Simulation summary

crystal & symmetry & case & theory & remark & result \\
\hline
amorphous InGaZnO$_4$ & - & O atom (bonded to 3 In and 1 Ga; to 3 In without the defect; 2.81 Å from the defect) at interstitial H (charge +1; as a hydroxyl; nearest metals In at 2.5 Å, In at 2.7 Å, In at 2.7 Å, Ga at 2.7 Å and Ga at 2.8 Å) & r2SCAN & not checked against measurements; a learned potential made the glass; without the cell's charged background, about 0.2 eV higher per unit of positive charge; with the core hole its sign may differ & initial-state contribution to the O 1s binding energy shift from the average over O atoms in the defect-free film 0.17 eV; initial-state oxygen 1s core-electron binding energy minus that of the same atom without the defect 0.48 eV \\
HfSiO4 & I41/amd & P on Si's site, charge +1 & r2SCAN & such values missed their lab check; the frozen core may make Si's shifts 10 to 20% too large & defect-induced change in the 2p binding energy of one silicon atom 3.6 Å from the center of the defect (initial-state model, relative to the perfect crystal) 0.27 eV \\
the reaction MoO2(C2H5)Cl* → MoO2Cl* + C2H5* on Mo(110) & - & - & rev-vdW-DF2 & this method puts whole depositions too far uphill & reaction energy with each species adsorbed separately -0.35 eV \\
hydroxylated monoclinic HfO$_2$($\bar{1}$11) with 2.3 terminal and 2.3 bridging OH/nm² & - & reaction O-H* + O-MoO2Cl* → (O)2MoO2* + HCl (later ligand exchange; following O-H* + MoO2Cl2 → O-MoO2Cl* + HCl; the grafted Mo is bonded to two O of the surface), 1.31 nm² surface cell & transition-state theory on rev-vdW-DF2//r2SCAN+rVV10 & r2SCAN+rVV10 missed its lab check on barriers; a higher saddle may lie on the way; a lower path may exist; the saddle may be that of another motion & log10[k(100 °C)/s⁻¹] -25.4; log10[k(200 °C)/s⁻¹] -17.0; log10[k(300 °C)/s⁻¹] -11.6; log10[k(400 °C)/s⁻¹] -7.8 \\
Si (silicon) & - & Zn$_{\mathrm{Si}}$-B$_{\mathrm{Si}}$ complex, charge 0, spin 1/2, about Cs symmetry, nucleus: Si with 4 Si at 2.36 to 2.37 Å, 3.81 Å from the atom with the most spin, mean of 2 alike, the lower in isotropic coupling's size of 2 such & DD-PBE0 on HSE06 geometries & the ground state is unsure; probably depends on the cell's size & N↑ − N↓ in the atom's Voronoi cell 0.018 electrons \\
the gas-phase dissociative electron attachment e⁻ + GeH3(SH) → GeH3⁻ + SH & - & - & ωB97M-V//ωB97X-D3(BJ) & not checked against measurements & thermochemical threshold at 0 K 1.65 eV \\
amorphous oxide of Ga and Zn in the atomic ratio 1:5 & - & O atom (bonded to 1 Ga and 3 Zn; 3.14 Å from the defect) at interstitial H (charge -1; as H on metal; nearest metals Zn at 1.6 Å, Zn at 1.7 Å, Zn at 2.2 Å, Zn at 2.8 Å and Zn at 3.2 Å) & HSE06 on r2SCAN geometries & such values missed their lab check; a learned potential made the glass; usually not the lowest form at this charge; includes a lasting rearrangement of the glass & nuclear quadrupole coupling constant C_Q of ¹⁷O 2.98 MHz \\
gas-phase dissociative ionization e⁻ + AlMe(NH3) → Al(NH3)⁺ + CH3 + 2 e⁻ & - & - & CCSD(T)//ωB97X-D3(BJ) & not checked against measurements & thermochemical threshold at 0 K 7.92 eV \\